{"compound": "AcMoO3", "space_group": "Imma, No. 74", "method": "r2SCAN+U", "average electron effective mass [m_0]": 0.65}
{"compound": "Co2Sb2ScV", "space_group": "Pmn2_1, No. 31", "method": "r2SCAN meta-GGA", "energy spacing of the two uppermost valence bands [eV]": 0.08}
{"compound": "silver hexafluorogermanate (Ag2GeF6)", "space_group": "P2_1/c, No. 14", "method": "r2SCAN meta-GGA", "fluorine 2p occupation number per atom": 5.6, "occupied F 2p band center relative to the valence band maximum [eV]": -3.91}
{"compound": "NaBiCoCl6", "space_group": "P-31c", "method": "HSE06 hybrid DFT", "theoretical smallest valence-to-conduction band separation at the same k-point [eV]": 4.10, "theoretical band gap in the presence of spin-orbit coupling [eV]": 3.93}
{"compound": "Ba4YZn5", "space_group": "P4/mmm, No. 123", "method": "r2SCAN meta-GGA", "R(450 nm) [%]": 61, "R(550 nm) [%]": 51, "R(633 nm) [%]": 55, "R(650 nm) [%]": 55}
{"compound": "Tl3NiMn2Cl9", "space_group": "P-3m1", "method": "HSE06 hybrid DFT", "theoretical bandgap [eV]": 3.72}
{"compound": "Fe2VCl8", "space_group": "C2/m", "method": "r2SCAN+U+rVV10 shifted to the HSE06 gap", "RI at 589 nm (along b)": 1.88, "real part of the refractive index at 589 nm with the electric field 36° off the a axis": 2.35, "n (λ = 589 nm, E at 33° to c)": 3.31}
{"compound": "GaI6O18Rb3", "space_group": "P-1, No. 2", "method": "r2SCAN meta-GGA", "iodine 5p occupation number per atom": 2.2, "occupied I 5p band center relative to the valence band maximum [eV]": -5.20, "oxygen 2p occupation number per atom": 5.0, "occupied O 2p band center relative to the valence band maximum [eV]": -2.48}